Computed values

Q: What does B2GP-PLYP-D3(BJ)//ωB97X-D3(BJ) give for the gas-phase dissociation SiH3(CH2Ph) → SiH3 + CH2Ph (remark: not checked against measurements; spin-contaminated)?
A: The 0 K bond dissociation energy is 3.30 eV.

Task: estimate the r2SCAN result for cleavage fracture on (100) planes in PbTe [Fm3̄m] (cut between atomic planes 3.27 Å apart, with Pb and Te outermost on both sides) (remark: not checked against measurements).
Answer: relaxed work of separation W_sep in the 1×1 surface cell (both surfaces combined) 0.443 J/m², unrelaxed work of separation (both surfaces combined) 0.546 J/m², maximum traction under rigid separation 3.93 GPa, crack opening at the maximum of the traction–separation curve 0.45 Å and unrelaxed cleavage energy per broken bond 0.36 eV

Task: estimate the r2SCAN+rVV10 result for the reaction Hacac → acac* + H* (by O-H scission; Hacac = acetylacetone (enol)) on bare Mo(110) (1.12 nm² cell).
Answer: dTS(O–H) of the bond cleaved in the reaction 1.27 Å and lower limit on the imaginary-mode wavenumber at the TS 1319 cm^-1

Q: What does HSE06 on r2SCAN geometries give for an O atom (bonded to 1 In and 2 Zn; 3.29 Å from the defect) at an O vacancy (charge 0; the missing O was bonded to 2 Ga and 2 Zn; nearest metals Ga at 1.2 Å, Zn at 1.8 Å, Zn at 1.9 Å, Ga at 2.6 Å and Ga at 2.9 Å) in low-density a-InGaZnO₄ (ρ = 5.53 g/cm³) (remark: such values missed their lab check; a learned potential made the glass)?
A: The ¹⁷O QCC (C_Q) is 5.16 MHz.

Q: What does B3LYP-D4/C-PCM give for aqueous-phase Si–Br cleavage through HF attack on a SiH(SiH₃)₂–Br cluster representing silicon after halogen etching (3 further explicit waters, etchant at 1 mol/L, direct path with no adduct) (remark: this method missed its lab check; rough, as its top isn't a saddle)?
A: The free energy rise between the two structures that determine the ωB97M-V barrier (25 °C) is 33.6 kJ/mol.

Task: estimate the PBE0-D3(BJ)/SMD//B3LYP-D4 result for the aqueous In(OH)₂(H₂O)-AsH₂ + OH⁻ reaction (In–As cleavage, InAs cluster model) (3 further explicit waters, etchant at 1 mol/L, an alternative to the lowest path found, hydrolysis) (remark: this method missed its lab check; the metal has fewer neighbors than in many solids, so may react far more easily than its film; the metal may hold too few waters; ωB97M-V's barriers on metals are below measured ones).
Answer: ΔG‡(25 °C, largest rise from reactants or any earlier minimum) 111.1 kJ/mol

Task: estimate the a collision-limit estimate on r2SCAN-D4//PBE0-D3(BJ) result for the gas-phase reaction [IrCl(cod)]2 → 2 IrCl(cod) (cod: 1,5-cyclooctadiene) (remark: not checked against measurements).
Answer: upper-bound log10 k(p→∞) at 200 °C, with k in s⁻¹ -5.0, upper-bound log10 k(p→∞) at 300 °C, with k in s⁻¹ -0.4 and upper-bound log10 k(p→∞) at 400 °C, with k in s⁻¹ 2.8

Q: What does r2SCAN on r2SCAN+rVV10 geometries give for one NO molecule in amorphous SiO2 (at one cell's bottleneck, in a ring of 7 Si and 7 O atoms, centred 2.22 Å from the nearest atom of the undisturbed glass, closest contact N to O 2.51 Å) (remark: not checked against measurements; a learned potential made the glass; the search can miss sites where the gas takes an electron or reacts)?
A: The percolation barrier for permeation through the glass, measured from the free gas is 0.72 eV and the diffusion barrier (highest point on the lowest-barrier path through the glass, relative to the lowest-energy site) is 0.85 eV.

Task: estimate the r2SCAN+rVV10 result for a surface Ru atom (bonded to 9 Ru, and to O of the adsorbate; level with the adsorbate-free surface's top heavy atom) beside reacted SOCl2 (split into OS (on Ru) and 2 × Cl (on Ru)) on adsorbate-free Ru(0001) (coverage 0.99 per nm²) (remark: other products may be lower).
Answer: smallest bonded Ru–Ru distance 2.59 Å, maximum Ru–Ru bond length 2.74 Å and d(Ru–O_ads) 2.05 Å

Q: What does PBE0-D3(BJ)//ωB97X-D3(BJ) give for gaseous AgI (name: silver monoiodide) (remark: not checked against measurements)?
A: The adiabatic electron affinity is 1.57 eV.

Task: estimate the PBE0-D4//rev-vdW-DF2 result for the sublimation 2 Sm(C2H12B2N)3(s) → Sm2B12C12H72N6(g) (C2H12B2N has SMILES [BH3-][N+]([BH3-])(C)C) (chain structure, space group P21/c, 4 formula units per primitive cell) (remark: the same calculation in rev-vdW-DF2 missed its lab check on differences between like compounds).
Answer: static sublimation energy without vibrational contributions 171.1 kJ/mol and ΔH_subl at 298 K (est., static energy less 2RT) 166.2 kJ/mol

Q: What does r2SCAN-D4/SMD//B3LYP-D4 give for the aqueous oxidation of the Ge-H bond of Ge(GeH3)2(OH)-H (a cluster model of germanium) by H2O2 (3 further explicit waters, etchant at 1 mol/L, one-step oxidation) (remark: this method missed its lab check)?
A: The ΔG(separated reactants → reactant complex) at 25 °C is 15.2 kJ/mol, the Gibbs energy of the transition state relative to the separated reactants (Ge-O forms, H-O forms, Ge-H breaks, O-O breaks and H transfer, 25 °C) is 78.8 kJ/mol and the Gibbs free energy change from the separated reactants to the product complex at 25 °C is -369.1 kJ/mol.

Task: estimate the B2GP-PLYP-D3(BJ)//ωB97X-D3(BJ) result for gaseous SiF2(SH) (name: difluoro(sulfanyl)silicon) (remark: not checked against measurements).
Answer: vertical IP 9.21 eV, IE_ad 7.88 eV, E(neutral) − E(anion) with both at the neutral equilibrium geometry 1.42 eV, adiabatic electron affinity 2.25 eV and vertical detachment energy of the anion 2.93 eV

Task: estimate the BEEF-vdW on rev-vdW-DF2 geometries result for an ordered monolayer of the thiol C11H22S (R-SH → RS* + H*, R = undec-10-enyl, H* on a surface anion) on bare monoclinic HfO2(-111) (2.29 molecules per nm², 1 per cell) (remark: not checked against measurements).
Answer: monolayer formation energy per molecule from the uncoated substrate and the vapor (negative values favorable) -1.72 eV

Task: estimate the HSE06-D3//r2SCAN+rVV10 result for NH₂ adsorption on Si(100)-2×1 with a single Cl on each atom of every dimer (coverage 0.85 per nm², intact) (remark: not checked against measurements; at best metastable, as a reacted form is lower in r2SCAN+rVV10; a bond of the surface opens).
Answer: Ead (negative values indicate attraction to the surface) -1.78 eV

Task: estimate the r2SCAN+rVV10//rev-vdW-DF2 result for the reaction step RhCl(PF₃)₂* + Al(CH₃CH(CH₂)CH₃)3* → Rh(PF₃)₂* + Al(CH₃CH(CH₂)CH₃)3Cl* on RhAl(110) with both Al and Rh in the terminating layer (remark: this method puts whole depositions too far uphill).
Answer: ΔE_rxn (species adsorbed separately) -0.45 eV

Task: estimate the transition-state theory on RPBE//r2SCAN+rVV10 result for the etch step *NbBr + *Br → NbBr2(g) (the Nb is an adatom, and takes Br from the terrace) on (110) surface of niobium carrying 0.8 Br per nm² on the terrace (1.23 nm² cell) (remark: not checked against measurements; its electronic state is in doubt; the products lie above the transition state).
Answer: base-10 logarithm of the rate constant over the barrier, in s⁻¹, at 25 °C 7.9, base-10 logarithm of the rate constant over the barrier, in s⁻¹, at 250 °C 10.0 and base-10 logarithm of the rate constant over the barrier, in s⁻¹, at 600 °C 11.1

Q: What does scalar-relativistic r2SCAN give for an isolated pair of neutral Cu and Pd atoms (lowest electronic state found, spin-unrestricted)?
A: The ⟨S²⟩ value at R = 0.3 Å is 0.75, the ⟨S²⟩ value at R = 0.35 Å is 0.76, the ⟨S²⟩ value at R = 0.4 Å is 3.76, the ⟨S²⟩ value at R = 0.45 Å is 0.78, the ⟨S²⟩ value at R = 0.5 Å is 0.76 and the ⟨S²⟩ value at R = 0.6 Å is 0.76.

Task: estimate the ωB97M-V//r2SCAN+rVV10 result for acetic acid adsorbed on Si0.5Ge0.5(100)-(2×1), with one H on each dimer atom (coverage 0.82 per nm², intact) (remark: not checked against measurements; one random arrangement of the alloy; at best metastable, as a reacted form is lower in r2SCAN+rVV10).
Answer: Ead (negative values indicate attraction to the surface) -0.44 eV

Task: estimate the DLPNO-CCSD(T)/CBS//B3LYP-D4 plus ωB97M-V/SMD solvation result for Si–O bond scission in Si(OH)₂F-OSiH₃, a molecular model of SiO₂, via acidic hydrolysis with H₃O⁺ in water (no further explicit waters, etchant at 1 mol/L, associative path) (remark: this method missed its lab check; with so few waters the separated reactants lie too high, so the etchant seems too reactive).
Answer: ΔG(separated reactants → reactant complex) at 25 °C 9.3 kJ/mol, ΔG at 25 °C from the separated reactants to the first transition state (Si–O bond formation with hydrogen transfer) 86.7 kJ/mol, Gibbs free energy of the intermediate (adduct) relative to the separated reactants at 25 °C 57.9 kJ/mol, Gibbs free energy of TS2 (Si–O bond cleavage) relative to the separated reactants at 25 °C 87.0 kJ/mol and Gibbs free energy change from the separated reactants to the product complex at 25 °C 45.6 kJ/mol

Task: estimate the RPBE result for a 4-atom Pt cluster on bare TiN(111), ending in Ti (unreacted with the surface) (remark: the same calculation in r2SCAN+rVV10 missed its lab check; a larger cell may hold a lower, longer shape; the slab's magnetism may be an artefact).
Answer: energy of the heaped or upright form less the flat-lying form 2.85 eV

Task: estimate the r2SCAN+rVV10 result for a surface N atom (bonded to 2 H and Si, and to Si of the adsorbate; 0.9 Å below the adsorbate-free surface's top heavy atom) beside intact adsorbed SiH2Cl2 on amorphous Si3N4 with 4.3 NH2 and 4.3 NH per nm² (coverage 0.86 per nm²) (remark: one small patch, and a learned potential made the glass; the surface is metastable, as it has a lower form).
Answer: internuclear distance of the nitrogen-hydrogen bond 1.02 Å, internuclear distance of the nitrogen-silicon bond 1.81 Å and d(N–Si_ads) 2.06 Å

Q: What does BEEF-vdW on rescaled rev-vdW-DF2 geometries give for I substituting for one Si atom in the outermost atomic layer of Si-terminated NiSi₂(111) (I relaxes off the site) (remark: the same calculation in rev-vdW-DF2 missed its lab check on pure metals)?
A: The E_f(I_Si) vs. HI(g) − 0.5 H₂(g) and solid Si is -0.47 eV and the seg. energy (ref. like site at depth 4.6 Å, negative favors this site) is -4.51 eV.

Q: What does HSE06 on r2SCAN geometries give for an O atom (bonded to 1 In, 1 Ga and 1 Zn; 3.53 Å from the defect) at interstitial H (charge +1; as a hydroxyl; nearest metals In at 2.5 Å, Zn at 2.5 Å, Zn at 2.5 Å, Ga at 2.7 Å and Ga at 3.0 Å) in amorphous In-Ga-Zn oxide (In:Ga:Zn = 3:1:2) (remark: such values missed their lab check; a learned potential made the glass)?
A: The ¹⁷O QCC (C_Q) is 4.59 MHz.

Q: What does r2SCAN+rVV10 give for W adatom on free-standing monolayer 2H-MoTe₂ (remark: the same atoms are lower as another defect; not checked against measurements)?
A: The E_form (neutral, bcc W reference) is 6.70 eV.

Task: estimate the r2SCAN result for F migration by the interstitial mechanism in TiAlN2 [I41/amd] (at rest F takes a site of N and pushes that atom out, at the highest saddle for diffusion in three dimensions, F next to 1 Al and 1 Ti and 2 N).
Answer: QTAIM atomic charge q(F) -0.87 e and QTAIM atomic basin volume of F 7.6 Å^3

Q: What does B2GP-PLYP-D3(BJ)//ωB97X-D3(BJ) give for the gas-phase dissociative ionization e⁻ + WF6(NHMe2) → WF6⁺ + HNMe2 + 2 e⁻ (remark: not checked against measurements)?
A: The 0 K thermochemical limit for the reaction is 14.48 eV.

Q: What does r2SCAN+rVV10 give for rutile TiO2 with 2 Al for Ti and 1 O vacancy in 16 formula units (lowest arrangement found, (100) film at -1% biaxial strain, space group Cm) (remark: not checked against measurements; the rutile cell can't hold a distortion that may lower it)?
A: The calculated electronic band gap is 2.3 eV.

Q: What does scalar-relativistic r2SCAN give for the Ga + Cd system (two neutral atoms in free space) (lowest electronic state found, relative to the separate atoms) (remark: not checked against measurements)?
A: The pair potential V(r) at r = 2.2 Å is 0.414 eV, the pair potential V(r) at r = 2.4 Å is -0.181 eV and the pair potential V(r) at r = 2.6 Å is -0.394 eV.

Task: estimate the ωB97M-V/C-PCM//B3LYP-D4 result for water-induced Si–O bond scission in aqueous SiF₃-OSi(OH)₃ (a molecular model of SiO₂) (3 further explicit waters, in pure water, associative path) (remark: this method missed its lab check).
Answer: ΔG‡(25 °C, largest rise from reactants or any earlier minimum) 38.0 kJ/mol and log10 of the per-bond transition state theory rate in s⁻¹ at 25 °C in pure H2O 6.1

Task: estimate the r2SCAN result for wurtzite AlN co-doped with Zn (8.33% of cation sites) and Si (8.33% of cation sites) ((0001) film at -2% biaxial strain, one quasi-random Al40Zn4Si4N48 cell, lowest unconstrained path found for polarization reversal in 48 formula units) (remark: not checked against measurements).
Answer: activation barrier for ferroelectric switching 90.9 meV per formula unit

Q: What does PBE0-D3(BJ)//ωB97X-D3(BJ) give for gaseous Mo(CO)2(CNMe) (name: dicarbonyl(methyl isocyanide)molybdenum)?
A: The vertical IP is 7.07 eV.